Simulation summary

Task: estimate the DD-RSH-CAM result for calcite-type AlBO3 in R-3c.
Answer: calculated band gap 10.39 eV

Task: estimate the HSE result for LiTl4Cl5 in P4/m.
Answer: calculated least direct gap 3.43 eV

Q: What does HSE give for Hf3Ta2O11 in Pnna?
A: The formation energy is -3.30 eV per atom.

Q: What does r²SCAN give for Mn3PdB4 in Pm, no. 6?
A: The magnetic moment is 0.00 μB per atom.

Q: What does r²SCAN give for Na4LiF5 in I4/mmm?
A: The volume is 11.4 Å³ per atom.

Q: What does r2SCAN+rVV10 give for RbCr2AsTe2 in P-6m2, no. 187?
A: The magnetic moment is 0.00 μB per atom.

Q: What does PBEsol+DMFT at 600 K with a fixed double counting give for Fe2ZrAl in Fm-3m, no. 225 (double counting: fixed, kelvin: 600)?
A: The magnetic ions' share of the states at the poorer edge of the gap by DMFT, taken as 0 if there is no gap or a wide band sets it is 0.0 %.

Q: What does GGA-PBEsol give for EuTaWO6 in P4mm, no. 99?
A: The energy to lift an f electron into the empty bands, in the Hubbard-I limit is 1.6 eV.